[transition-state theory on r2SCAN+rVV10] clean W(110), reaction C6H6N* + H2O → aniline + OH* at a full inhibitor layer of aniline (bound by aniline → C6H6N* + ½ H2; 2.0 per nm²), surface cell area 1.48 nm², p = 10 Pa (remark: this method missed its lab check on layers' densities and losses; a higher saddle may lie on the way; the saddle covers only part of the step; the top comes before the co-reactant splits): decadic logarithm of the reverse reaction rate constant, k in s⁻¹, at 250 °C = 6.3, lg of the reactive collision probability at the surface at 250 °C = -14.8
[transition-state theory on rev-vdW-DF2//r2SCAN+rVV10] amorphous Si2N2O slab bearing NH2 (1.7 nm⁻²), OH (3.4 nm⁻²) and NH (3.4 nm⁻²), reaction N-H* + GeCl4 → N-GeCl3* + HCl, surface cell area 1.18 nm², p = 10 Pa (remark: this method missed its lab check on sticking probabilities; its edge-sharing tetrahedra may be unusually reactive; one patch of a glass that a learned potential made; the slab has a lower form): decadic logarithm of the reverse reaction rate constant, k in s⁻¹, at 250 °C = 7.3, lg of the reactive collision probability at the surface at 250 °C = -6.3
[transition-state theory on r2SCAN+rVV10] amorphous HfO2 surface bearing 6.7 OH groups per nm², reaction O-H* + MoCl5 → O-MoCl4* + HCl at a full inhibitor layer of aniline (bound by aniline + OH* → C6H6N* + H2O; 4.2 per nm²), less one molecule per cell,, surface cell area 1.19 nm², p = 10 Pa (remark: not checked against measurements; one patch of a glass that a learned potential made; other bonds change too; with estimated vibrations): decadic logarithm of the reverse reaction rate constant, k in s⁻¹, at 400 °C = 10.8
[transition-state theory on HSE06-D3(BJ)//r2SCAN+rVV10] amorphous Al2O3 with 7.2 OH per nm², reaction O-H* + SiCl4 → O-SiCl3* + HCl, 1.11 nm² cell, gas at 10 Pa (remark: r2SCAN+rVV10 missed its lab check on sticking probabilities; a higher saddle may lie on the way; one patch of a glass that a learned potential made; other bonds change too; the slab has a lower form): decadic logarithm of the reverse reaction rate constant, k in s⁻¹, at 250 °C = 3.1, lg of the reactive collision probability at the surface at 250 °C = 0.0
[transition-state theory on r2SCAN+rVV10] clean Mo(110), reaction MoO2Cl2 → MoOCl2* + O* at a full inhibitor layer of methanethiol (bound by MeSH → CH3S* + ½ H2; 7.8 per nm²), surface cell area 1.54 nm², p = 10 Pa (remark: not checked against measurements; from a constrained structure, not a true saddle; the top may be a constrained point on the way into the layer; with estimated vibrations): decadic logarithm of the reverse reaction rate constant, k in s⁻¹, at 400 °C = 2.3
[transition-state theory on rev-vdW-DF2//r2SCAN+rVV10] clean Ru(0001), reaction H2 → H* + H*, surface cell area 1.01 nm², p = 10 Pa (remark: r2SCAN+rVV10 missed its lab check on barriers): decadic logarithm of the reverse reaction rate constant, k in s⁻¹, at 250 °C = 7.7, lg of the reactive collision probability at the surface at 250 °C = 0.0
[transition-state theory on r2SCAN+rVV10] wurtzite CoO(0001) with 5.7 bridging OH per nm² (a model of cobalt's native oxide), reaction O-H* + Hf(NMe2)4 → O-Hf(NMe2)3* + HNMe2 (Hf(NMe2)4 = tetrakis(dimethylamido)hafnium) at a full inhibitor layer of aniline (bound by aniline + OH* → C6H6N* + H2O; 3.6 per nm²), 1.40 nm² cell, gas at 10 Pa (remark: not checked against measurements; a product has no bond to the surface, and might desorb; a surface atom is drawn up, over an unknown barrier; with estimated vibrations): decadic logarithm of the reverse reaction rate constant, k in s⁻¹, at 250 °C = 4.5
[transition-state theory on rev-vdW-DF2//r2SCAN+rVV10] bare C54-TiSi2(001), reaction Si(nPr)(OMe)3 → Si(nPr)(OMe)2* + OMe* (Si(nPr)(OMe)3 = trimethoxy(propyl)silane), 1.57 nm² cell, gas at 10 Pa (remark: this method missed its lab check on sticking probabilities; a lower, reacted state exists; other bonds change too; the slab has a lower form): decadic logarithm of the reverse reaction rate constant, k in s⁻¹, at 250 °C = 9.8